Simulation summary

Formula & Space group & System & observed & Theory & Remark & Result \\
\hline
O3-potassium chromium disulfide & - & (11-20)-oriented surface, film 5.4 angstroms in thickness & - & r2SCAN meta-GGA & - & conduction band minimum below the vacuum level 3.21 eV \\
w-boron nitride & P6_3mc & S substituting for N, site fraction 1/36 & undoped BN (h-BN, P63/mmc): band gap = 6.1 eV & DFT (PBE) & doubtful: the moment doesn't fit the electron count, so bands are partly filled on this k-mesh & calculated largest eigenvalue gap in the neighborhood of the Fermi level 4.498 eV; calculated energy gap between occupied and unoccupied states 0.000 eV \\
ordered PtSe0.5Te1.5 & Cm & (010)-oriented surface, film 8.0 angstroms in thickness & - & r2SCAN meta-GGA & - & N(E) within ~0.2 eV of E_F 0.573 states/eV per atom \\
NbMo3S8 & Pmm2 & - & - & r2SCAN meta-GGA & doubtful & N(E) within ~0.4 eV of E_F 0.224 states/eV per atom \\
NiCu6 & - & (001)-cut slab, ≈8-Å-thick layer, film plane {311} in the underlying cubic frame, outermost Cu exchanged for Au & - & r2SCAN meta-GGA & - & N(E) within ~0.2 eV of E_F 0.366 states/eV per atom \\
TiNbC2 & R-3m & - & - & PET-MAD-S 1.6 (machine-learned potential) & - & atomic volume 10.7 Å3/atom \\
MgCdZnS3 & P3m1 & Se substituting for S (next to 3 Cd and 3 Zn), site fraction 1/12 & - & DFT (PBEsol) & - & lattice parameter a 3.692 angstrom; lattice parameter c 9.061 angstrom; average of the 6 shortest interatomic distances from the doping site 2.667 angstrom; per-atom volume change ΔV/V_0 1.289 % \\
Ti3Nb3Bi2 & R32 & (10-10)-oriented surface, film 8.7 angstroms in thickness & - & r2SCAN meta-GGA & - & N(E) within ~0.2 eV of E_F 0.957 states/eV per atom \\